DFT results

According to optB88-vdW, a (110)-oriented film of AuHf2 (~9 Å thick, outermost Au replaced by Cu) has an E_vac − EF of 3.3 eV.

According to GGA-PBE, the (101) face of As2Fe2Sr (space group I4/mmm, #139) (3.8 Å thick film) (remark: doubtful) has a mean nearest-neighbor separation of 2.495 Å, a distance between the top and bottom atomic planes of the slab of 3.439 Å and a shortest nearest-neighbor distance of 2.287 Å.

According to SevenNet-l3i5 (machine-learned potential), CeO4Sn (space group I4_1/amd, #141) has a Hill shear modulus of 30.93 GPa, a Young's modulus (Voigt–Reuss–Hill average) of 86.03 GPa, a c11 of 206.9 GPa, a c12 of 68.01 GPa, a c13 of 99.21 GPa and a c33 of 249.1 GPa.

According to GGA-PBEsol, AlGe3Si4Ti4 (space group C2, #5) has a ΔEf of -0.5 eV/atom.

At the r²SCAN+rVV10 level, Mn2Nb2O7 (space group C2/m) (remark: not the ground state) shows a direction-averaged hole mass mh (harmonic mean) of 1.606 m_e and a maximum local spin moment of 4.033 μB.

According to GGA-PBEsol, the (0001) face of Pt2Si3 (space group P6_3/mmc, #194) (12.1 Å thick film) has an E_surf of 1.3 J m-2.

According to SCAN, BiSb3Se4Te2 (space group Pm, #6) has a direction-averaged hole mass mh (harmonic mean) of 0.291 m_e.

According to PBE+D3(BJ), an atomically thin sheet of As2Se3 (space group C2/m, #12) (1L) has a direction-averaged hole mass mh (harmonic mean) of 0.421 m_e.

According to HSE06@PBE, P on the As site in ordered Cd0.5Zn0.5As2 (space group F222, #22) (1-in-16 replacement) has a calculated max. energy gap near EF of 1.042 eV and a calculated energy separation between the highest filled and lowest empty states of 1.042 eV.

At the LDA level, CoHfNiSi2 (space group C2/m, #12) shows a ΔEf of -0.8 eV/atom.

At the r²SCAN level, O on the N site in AsIn3NP (space group P3m1, #156) (with 11.1% oxygen) shows a D(E) averaged from about 0.4 eV below to about 0.4 eV above EF of 0.075 states/eV per atom.

At the LAK level, an atomically thin sheet of ordered PbSe0.5S0.5 (remark: doubtful) shows a VBM depth below vacuum of 6.9 eV.

At the r²SCAN level, GeSiW (space group Cm, #8) shows a cell parameter a of 7.986 Å, a unit-cell parameter b of 4.624 Å, a cell length c of 12.23 Å and a conventional-cell β of 109.0 deg.

According to GGA-PBE, Sn on the Ga site (site 1 of 3) in Ga7Te10 (space group R32, #155) (1-in-14 replacement) has a ΔE_sub of 1.0 eV.

At the GGA-PBEsol level, the (11-20) face of GaIn2Sb3 (space group P3m1, #156) (9.0 Å thick film) shows a mean nearest-neighbor separation of 2.729 Å, a distance between the top and bottom atomic planes of the slab of 7.626 Å and a shortest nearest-neighbor distance of 2.637 Å.

At the LDA level, a (100)-oriented film of PRu (slab thickness of about 8 Å) shows a D(E) averaged from about 0.2 eV below to about 0.2 eV above EF of 0.796 states/eV per atom.